CO₂(ads) on C-precovered Mo(110) with an C areal density of 5.3 × 10^14 cm⁻², 1.12 nm² cell / r2SCAN+rVV10//rev-vdW-DF2 (remark: the same calculation in rev-vdW-DF2 missed its lab check on clean surfaces; the surface itself rearranges; the layer has a lower arrangement that the search missed) / energy of adsorption (negative = exothermic): -2.37 eV / ΔΔE_ads vs. clean surface (positive = weaker binding): -0.60 eV
H2S adsorbed on AlN(0001), with NH2 on three in four of the top Al atoms and NH3 on the rest, coverage 1.00 per nm², intact / RPA@PBEsol//r2SCAN+rVV10 (remark: not checked against measurements; the slab has an unscreened polarization field) / adsorption energy, defined as E(adsorbate/surface) − E(surface) − E(free adsorbate): -0.14 eV